First-principles data

With r²SCAN+rVV10, we obtain for SrIr2P2 [P3221] a theoretical bandgap energy of 0.40 eV.

With HSE06, we obtain for monoclinic AgI$_{4}$Lu [P2/c] a theoretical bandgap energy of 4.12 eV.

With r2SCAN, we obtain for trigonal Ca$_{4}$Te$_{5}$Tl$_{2}$ [P$\bar{3}$m1] a theoretical bandgap energy of 1.27 eV.

With r2SCAN, we obtain for rhombohedral Ba$_{2}$C$_{19}$Mg$_{7}$Sc$_{8}$Zr$_{16}$ [R$\bar{3}$m] a theoretical bandgap energy of 0.00 eV.

With r2SCAN, we obtain for Ti2Fe3Zn [P-3m1] a theoretical bandgap energy of 0.00 eV.

Calculations on Cu2As2TeSe [Pmn21] with r2SCAN yield a theoretical bandgap energy of 0.00 eV.

Calculations on RbAc6P5Te2 [R-3m] with HSE06 yield a theoretical bandgap energy of 0.77 eV.

With HSE06, we obtain for rhombohedral CCl$_{2}$La$_{3}$N [R3m] a theoretical bandgap energy of 0.84 eV.

With r2SCAN, we obtain for NiZn3 [P63cm] a theoretical bandgap energy of 0.00 eV.

Calculations on hexagonal AlCFe$_{2}$ [P6$_{3}$/mmc] with r2SCAN yield a theoretical bandgap energy of 0.00 eV.

Calculations on triclinic F$_{54}$S$_{3}$Sb$_{20}$ [P1] with HSE06 yield a theoretical bandgap energy of 4.15 eV.

With r2SCAN, we obtain for Mn3As4 [C2/m] a theoretical bandgap energy of 0.00 eV.